Computed values

a (100)-oriented TaNiAl<sub>2</sub> surface (I-4m2) (slab thickness = 5.6 Å) was studied in revPBE, where its density of states within about 0.2 eV of the Fermi level equals 0.697 states/eV per atom.